| crystal | space group | case | method | remark | surface energy γ [J m⁻²] | measured |
|---|---|---|---|---|---|---|
| Ni2AlAs | Pmn21 | (100) surface, 3.5 Å film | PET-OMat-S (machine-learned potential) | - | 1.3 | - |
| CuPt-ordered In2PAs | R3m | (11-20) surface, 4.2 Å film | PW91 | doubtful: it includes the strain energy of another functional's geometry | 0.4 | - |
| Al5InN6(10-10) surface | P31m, no. 157 | 14.4 Å thick | LDA | doubtful: it includes the strain energy of another functional's geometry | 2.3 | - |
| As2AuCoS2(100) surface | P21, no. 4 | 5.9 Å thick | MACE-MPA-0 (machine-learned potential) | - | 0.6 | - |
| NiAs-type CrTe(11-20) surface | P63/mmc, no. 194 | 6.1 Å thick | MACE-MPA-0 (machine-learned potential) | - | 0.5 | - |
| Ag3Au(0001) surface | P63/mmc, no. 194 | 7.2 Å thick | EAM (force field) | - | 0.9 | - |
| Cd2Se2SnTe(11-20) surface | P-3m1, no. 164 | 6.3 Å thick | PBE+D3 | doubtful: it includes the strain energy of another functional's geometry | 0.8 | - |
| Co2CuNi2(10-11) surface | R-3m, no. 166 | 6.4 Å thick | PBEsol | - | 2.7 | - |
| C49 Ge2Hf(010) surface | - | 7.4 Å thick | PBEsol | - | 1.4 | - |
| Au2Pd(001) surface | I4/mmm, no. 139 | 11.8 Å thick | EAM (force field) | - | 1.1 | - |
| Ni2Si(110) surface | Fm-3m, no. 225 | 13.2 Å thick | PBEsol | doubtful: it includes the strain energy of another functional's geometry | 1.8 | - |
| AlAsGa2Sb2(11-20) surface | P3m1, no. 156 | 6.4 Å thick | PBEsol | - | 0.6 | - |
| θ-Al2O3(001) surface | C2/m, no. 12 | 5.5 Å thick | LDA | doubtful: it includes the strain energy of another functional's geometry | 1.4 | Al2O3 (phase not stated): mean surface energy = 0.9 J/m² |
| ordered Ga0.5Al0.5P(11-20) surface | P3m1, no. 156 | 7.7 Å thick | PBEsol | - | 0.8 | - |
| CMo2Si(100) surface | Pmn21, no. 31 | 4.5 Å thick | r2SCAN | - | 2.7 | - |
| ordered Sn0.5Ge0.5O2(010) surface | P21/c, no. 14 | 7.0 Å thick | revPBE | - | 0.7 | - |